Formula; System; Theory; Remark; Result
interstitial F near the interface of amorphous HfO2 on amorphous InGaZn4O7; 0.4 Å into the amorphous InGaZn4O7 from interface 2, bonded to 2 Hf at charge +1, bonded to 1 Hf at charge -1; HSE06; "one site in one model; its depth differs with its charge"; "total spin magnetic moment (q = -1) 0.00 μ_B; closest-neighbor bond length of the F atom, to Hf, charge state -1 2.004 Å; IAO charge of the F atom, charge state -1 -0.53 e"
near-interface Se vacancy with one extra F atom in the a-Al₂O₃/1L WSe₂ stack; 1.6 Å into the monolayer WSe2 from interface 1; HSE06+D3(BJ); one site in one model; "total spin magnetic moment (q = -2) 1 μ_B; closest-neighbor bond length of the F atom, to Al, charge state -2 1.653 Å; IAO charge of the F atom, charge state -2 -0.60 e; peak single-atom spin from Hirshfeld population analysis, on W, in the -2 charge state 0.58 μ_B"